{"compound": "NbMoSiGe", "space_group": "No. 25", "method": "r2SCAN", "V/N [Å^3/atom]": 16}
{"compound": "GaAl2BP4", "space_group": "No. 6", "method": "PBEsol", "V/N [Å^3/atom]": 18}
{"compound": "RbCsI2O6", "space_group": "No. 6", "method": "optB86b-vdW", "V/N [Å^3/atom]": 19}
{"compound": "MgInAlTe4", "space_group": "No. 82", "system": "+2% uniaxial strain parallel to [100]", "method": "PBEsol+D3", "V/N [Å^3/atom]": 32}